Computed values

## bare (001) surface of monoclinic HfO$_2$, surface Hf atom (bonded to 5 O, and to Cl of the adsorbate; 0.7 Å below the adsorbate-free surface's top heavy atom) beside reacted TaCl5 (split into Cl4Ta (on Hf and O) and Cl (on Hf)), coverage = 0.95/nm2
HSE06 ΔSCF on r²SCAN+rVV10 geometries results
remark: its lab check passed, but had no case like this; the surface is metastable, as it has a lower form; other products may be lower; less sure for a transition metal in a compound
Hf 4f7/2 CLS relative to the substrate component: 0.22 eV

## the aqueous oxidation of the Si-Sb bond of SiH2(OH)-SbH2 (a cluster model of antimony-doped silicon) by H2O2 with NH3, 3 further explicit waters, etchant at 1 mol/L, its parts already together, multistep oxidation
ωB97M-V/C-PCM//B3LYP-D4 results
remark: this method missed its lab check; the change with temperature is unreliable
per-bond log10 TST rate (rate in s⁻¹) for 1 M preassociated etchant at T = 80 °C: 2.7

## reaction Mo(PhEt)2* → Mo(cyclo[C(CHCH3)CHCHCHCHCH])(PhEt)* + H* on Mo(110) precovered with 9.1 CO per nm², 1.75 nm² cell, PhEt: ethylbenzene
rev-vdW-DF2 results
remark: this method missed its lab check on clean surfaces' barriers; it binds differently on the clean surface
coverage-induced shift of the transition-state energy from its clean-surface value, both relative to the gas phase: 0.42 eV

## gaseous Mo(acac)3, name: tris(acetylacetonato)molybdenum
binary-encounter-Bethe (BEB) theory on G0W0 levels//ωB97X-D3(BJ) results
remark: not checked against measurements
electron-impact total ionization cross section (TICS) at 8 eV: 0.397 Å²
electron-impact total ionization cross section (TICS) at 10 eV: 1.80 Å²
electron-impact total ionization cross section (TICS) at 12 eV: 4.11 Å²
electron-impact total ionization cross section (TICS) at 15 eV: 9.17 Å²
electron-impact total ionization cross section (TICS) at 20 eV: 20.8 Å²
electron-impact total ionization cross section (TICS) at 30 eV: 37.7 Å²

## amorphous In-Ga-Zn-O (In:Ga:Zn = 2:1:3), O atom (of a hydroxyl; neighbours In at 2.16 Å (which has 6 O), In at 2.20 Å (6 O), In at 2.36 Å (6 O); H at 0.975 Å; 0.98 Å from the defect) at interstitial H (charge +1; as a hydroxyl; nearest metals In at 2.5 Å, Zn at 2.6 Å, In at 2.6 Å, Zn at 2.7 Å and Zn at 2.8 Å), convolved with a 1 eV broadening function, energies calibrated on the observed peak of ZnO
LAK with a full core hole on r²SCAN geometries results
remark: not checked against measurements; a learned potential made the glass
O K-edge absorption intensity at the top of peak 1 of 3 (as a cross section): 1.27 Mb
σ$_{peak}$ (O K-edge, 2nd of 3 peaks): 0.86 Mb
O K-edge absorption cross section at the 3rd of 3 peaks: 0.82 Mb

## zinc-blende ZnS (space group F-43m), Na on Zn's site next to Na on Zn's site, in its lowest form at each charge
r²SCAN results
remark: not checked against measurements
V$_{rel}$ (q = 0): 21.5 Å³
lowest (most negative or least positive) strain derivative of the formation energy among defect orientations, (001) biaxial tension, q = 0: -131 meV/%
max. slope of formation energy vs. (001) biaxial tensile strain across orientational variants of the defect, charge 0: 8 meV/%
strain sensitivity of the defect formation energy under [110] uniaxial tensile stress, signed minimum over orientations (q = 0): -75 meV/%
strain derivative of the defect formation energy for uniaxial stress along [110] (tensile strain positive), charge state 0, maximum over defect orientations: 52 meV/%

## Al(CH$_3$)$_3$F* → Al(CH$_3$)$_2$F* + CH$_3$* on aluminum-terminated D0₂₃-phase ZrAl$_3$(110)
RPBE//rev-vdW-DF2 results
remark: this method puts whole depositions too far uphill
ΔE of reaction with adsorbates at infinite separation: -0.47 eV

## the reaction SiH3CH3* → SiH2CH3* + H* on Si-terminated Mo3Si(110) precovered with 3.7 PF3 per nm², 1.35 nm² cell
optB88-vdW//rev-vdW-DF2 results
remark: not checked against measurements; the layer rearranges into a higher form than its reference, and a lower one may exist
ΔE of reaction with adsorbates at infinite separation: -0.04 eV

## wurtzite beryllium oxide, substitutional gold on the beryllium site ($\mathrm{Au_{Be}}$)
r²SCAN with HSE06 band edges results
remark: a further charge may be stable; this method missed its lab check
max. stable charge state q: 2 e
lowest stable charge state: -3 e

## undercoordinated Si atom (two bonds to O, one to Si, one dangling) near the boundary between SiO$_2$ and the (110) surface of Si$_{0.75}$Ge$_{0.25}$ strained to a Si substrate, 1.4 Å into the amorphous SiO2 from interface 1, total charge 0, reaction: Si-H + NH3 → Si-NH2 + H2
HSE results
remark: one path at one site in one model; an end point may not be fully relaxed; more than one step, with one saddle converged; not checked against measurements
backward barrier: 0.79 eV

## Mo-substituted Zn$_2$SnO$_4$ (P$_{4122}$) (6.25% Sn-site substitution, [Mo] = 7.7×10²⁰ cm⁻³), periodic neutral impurities, r2SCAN lattice of the undoped host, spin-orbit coupling neglected
LAK on r²SCAN geometries results
remark: not checked against measurements
Mo d-band center (majority spin, in the conduction band) relative to the valence band maximum: 2.77 eV
lower edge of the majority-spin Mo d band in the conduction band relative to the VBM: 2.74 eV
top of the spin-majority Mo d-derived band in the CB, measured from the VBM: 2.78 eV
fractional occupation of the majority-spin Mo d level in the CB: 0.0 %
share on Mo of the majority-spin Mo d level in the conduction band: 76 %

## reaction Al(CH3)2Cl* → Al(CH3)2* + Cl* on Al-terminated γ-TiAl(110) precovered with 6.6 I per nm², surface cell area 1.37 nm²
r²SCAN+rVV10//rev-vdW-DF2 results
remark: the same calculation in rev-vdW-DF2 missed its lab check on clean surfaces' barriers; the surface itself rearranges; the layer rearranges into a higher form than its reference, and a lower one may exist; may include a further rebuilding of the surface; any barrier to entering the layer is left out; the slab's lower magnetic state isn't used
E$_{TS}$ relative to the gas-phase reactant: -0.12 eV

## α-cristobalite SiO2(101) with 4.9 single silanols per nm², loss peak (mostly the O-H stretch of OH bonded to Hf and Si) in the infrared difference spectrum (after less before, reacting groups only, field normal to the surface, 20 cm-1 line width) of the step O-Hf(OMe)3* + H2S → O-Hf(OMe)2(SH)* + MeOH (earlier: Hf(OMe)4 monomer binds at O-H and loses OMe as MeOH), 1.6 nm² cell
r²SCAN+rVV10 results
remark: such values missed their lab check in r2SCAN+rVV10; the product may have lower forms
harmonic frequency: 3684 cm⁻¹

## bare Ag(111) substrate, ordered monolayer of the phosphonic acid C8H19O3P (R-PO(OH)2 → RPO3* + H2, R = octyl), molecular coverage 4.63 nm⁻², 1 per periodic cell
rev-vdW-DF2 results
remark: this kind of calculation missed its lab check; such changes were mostly too negative
WF shift vs. uncoated substrate: 0.45 eV

## amorphous In-Ga oxide (In:Ga = 1:1), In atom (with a share of the trapped electrons; neighbours O at 2.03, 2.11 and 2.27 Å; nearest metal In at 2.73 Å; 4.74 Å from the defect) at interstitial H (charge -1; as a hydroxyl; nearest metals Ga at 2.4 Å, Ga at 2.6 Å, Ga at 2.6 Å, In at 2.7 Å and In at 3.4 Å)
r²SCAN results
remark: such values missed their lab check, which had only other elements; a learned potential made the glass; metals trap two of the electrons, and in HSE06 such forms are almost never as stable as charge +1
¹¹⁵In nuclear quadrupole coupling constant (C_Q): 327 MHz
electric field gradient asymmetry parameter: 0.62

## HZO (space group P2$_1$, no. 4), substitutional platinum on the hafnium site ($\mathrm{Pt_{Hf}}$), ordered structure, atoms exchanged with the bulk elements
rev-vdW-DF2 with HSE06 band edges results
remark: not checked against measurements
formation energy for E$_F$ in the middle of the band gap: 10.28 eV
lowest-formation-energy charge state at midgap: -1 e

## reactant complex of the gas-phase abstraction Ir(EtCp)(CO)2 + CH3 → Ir(cyclo[C(CH2CH2)CHCHCHCH])(CO)2 + CH4, multiplicity = 2
ωB97M-V//ωB97X-D3(BJ) results
remark: not checked against measurements
enthalpy change from the free reactants at 298 K: -5.3 kJ mol⁻¹

## bixbyite In2O3 (space group Ia-3), F on O's site next to a vacancy of In, on the In site with 6 O neighbours at a mean 2.19 Å, net spin 1 μB at charge -1 and 0 μB at charge -2
DD-r²SCAN results
remark: one charge is never the lowest (negative U); such barriers missed their lab check, and real ones can be far lower
classical electron trapping barrier from configuration-coordinate potential energy curves, defect charge -1 before capture: 0.00 eV
electron capture barrier from Marcus theory (initial charge state -1): 0.00 eV

## thermal ALD of NiAl on Al/Ni-terminated NiAl(110) from Ni(acac)2, then Al(CH3)2Cl, then H2, doses: 10 Pa for 2 s then 100 Pa for 10 s then 100 Pa for 10 s, with 5 s purges, acac: acetylacetonate
a mean-field microkinetic model on optB88-vdW//rev-vdW-DF2 (worse than guessing on published processes) results
remark: this model missed its lab check; the model has no sink for the precursor's carbon, so any that stays limits growth; saturation is unsure, as dense layers rebuild the surface; self-limited growth, off the film's composition, with solid Al2O3 favoured
net per-cycle Al growth at 400 °C: 0.76 atoms/nm²
net per-cycle Ni growth at 400 °C: 0.50 atoms/nm²

## amorphous In-Ga-Zn-O (In:Ga:Zn = 2:1:2), Ga atom (bonded to 5 O; to 4 O without the defect; 3.50 Å from the defect) at an O vacancy (charge 0; the missing O was bonded to 1 In, 1 Ga and 1 Zn; nearest metals Ga at 1.6 Å, In at 1.6 Å, Zn at 2.0 Å, In at 3.3 Å and Zn at 3.4 Å)
HSE06 on r²SCAN geometries results
remark: such values missed their lab check; a learned potential made the glass
C_Q(⁷¹Ga): -10.5 MHz

## Be on Ta's site in amorphous Ta50N32O18, mean over sites
r²SCAN results
remark: not checked against measurements; a learned potential made the glass; some hops end in hardly any well; some hops don't start from their lowest state; sites were chosen for an easy hop of the host's atom
jump barrier into an adjacent tantalum vacancy: 0.62 eV

## amorphous In-Ga-Zn-O (In:Ga:Zn = 2:1:1), In atom (with a share of the trapped electrons; neighbours O at 2.18, 2.22, 2.24 and 2.34 Å; nearest metal In at 2.88 Å; 2.0 Å from the defect) at an O vacancy holding one H (charge -1; as H on metal; the missing O was bonded to 3 In and 1 Zn; nearest metals Zn at 1.7 Å, In at 1.9 Å, In at 2.0 Å, In at 2.4 Å and Ga at 3.7 Å)
r²SCAN results
remark: a learned potential made the glass; it may ionize in a larger cell; metals trap two of the electrons, and in HSE06 such forms are almost never as stable as charge +1
gain ΔN$_s$ in sphere-integrated s-state occupation, referenced to the same atom in the defect-free system: 0.19

## adsorbate-free Y$_2$O$_3$(111) (bixbyite), reaction Y* + 3 HCl(g) + 2 PMe3(g) → Y vacancy holding 3 H + YCl3(PMe3)2(g) at a top Y atom (originally bonded to 5 O), 1.94 nm² surface cell
RPBE//r²SCAN+rVV10 results
remark: not checked against measurements
ΔE$_{rxn}$ per atom removed (overall reaction): -2.47 eV

## zinc-blende ZnSe (space group F-43m), Pb on Zn's site, net spin 1 μB at charge +1 and 0 μB at charge 0
HISS results
remark: such values missed their lab check
PL FWHM (0 K, electron capture, initial charge +1): 0.22 eV
free-to-bound emission linewidth at 0 K (hole capture in charge state 0): 0.19 eV

## the reaction Al(C2H5)2* → Al(C2H5)* + C2H5* on Al/Cu-terminated θ-CuAl2(101)
harmonic transition-state theory on optB88-vdW//rev-vdW-DF2 results
remark: the same calculation in rev-vdW-DF2 missed its lab check on barriers
log10 of the forward rate constant in s⁻¹ at 200 °C: 7.0
log10 of the forward rate constant in s⁻¹ at 300 °C: 7.9
log10 of the forward rate constant in s⁻¹ at 400 °C: 8.5
lg(k$_{rev}$/s⁻¹) at 300 °C, site-normalised, unit coverages: 7.8

## HfCp(NMe2)3 on bare Ir(111), molecular adsorption, coverage 0.98 nm⁻²
r²SCAN+rVV10 results
remark: partly dissociated, with a bond stretched by over 18%
adsorbate-induced work-function shift, Δφ: -1.92 eV

## Nb (space group Im-3m), H-O pair (interstitial H and interstitial O), 108-site supercell, 2.16 Å apart, sharing 3 host neighbours, H beside 4 Nb, O beside 6 Nb
r²SCAN results
remark: not checked against measurements
E$_{bind}$ (> 0 attractive, < 0 repulsive): -0.416 eV

## gas-phase ligand-exchange reaction SiH$_3$F + BH$_3$ → SiH$_4$ + BH$_2$F
transition-state theory with Eckart tunneling on PW6B95-D3(BJ)//ωB97X-D3(BJ) results
remark: not checked against measurements
log₁₀ of the rate coefficient in cm³ molecule⁻¹ s⁻¹ at 100 °C in the high-pressure limit: -18.1
log₁₀ of the rate coefficient in cm³ molecule⁻¹ s⁻¹ at 200 °C in the high-pressure limit: -17.0
log₁₀ of the rate coefficient in cm³ molecule⁻¹ s⁻¹ at 300 °C in the high-pressure limit: -16.2
log₁₀ of the rate coefficient in cm³ molecule⁻¹ s⁻¹ at 400 °C in the high-pressure limit: -15.6

## C-on-Ga substitution close to the Al$_2$O$_3$/GaN(0001) heterointerface, 5.9 Å from the Al$_2$O$_3$/Ga-face GaN(0001) interface (interface 1), on the GaN side
TASK results
remark: one site in one model; shallow levels aren't counted
energetically favoured charge state with E$_F$ at the top of the GaN valence band: 1 e
stable charge state at the CBM of GaN: 0.00 e

## zinc blende boron nitride, boron on the nitrogen site ($\mathrm{B_{N}}$), net magnetization 0 μB (q = +4), 1 μB (q = +3)
HSE results
remark: one charge is never the lowest (negative U); an unsure charge correction; such energies were too low in their lab check
vertical emission energy for radiative capture of an electron by the defect in charge state +4: 3.33 eV
optical ionization energy (vertical) for hole detrapping from charge +4: 2.46 eV

## amorphous In-Ga-Zn oxide (In:Ga:Zn = 3:1:1), O atom (bonded to 3 In and 1 Zn; 3.78 Å from the defect) at interstitial H (charge -1; as H on metal; nearest metals Zn at 1.6 Å, In at 1.9 Å, In at 2.3 Å, Zn at 3.0 Å and Zn at 3.5 Å)
HSE06 on r²SCAN geometries results
remark: such values missed their lab check; a learned potential made the glass; usually not the lowest form at this charge
nuclear quadrupole coupling constant C_Q of ¹⁷O: -1.70 MHz

## shorted FeCAP made of (111)-oriented Pca21 Hf$_{0.5}$Zr$_{0.5}$O$_2$ and Ru(0001) electrodes, 6 cation planes thick, ordered alloy, hcp Ru strained to fit the film, abrupt single-domain model, polarization counted from cubic fluorite, with Hf in place of all the outermost cations at its top interface, polarized away from the top interface
PBEsol on r²SCAN+rVV10 geometries results
remark: not checked against measurements
shift in the top-electrode electron injection barrier, referenced to the stoichiometric interface: -0.07 eV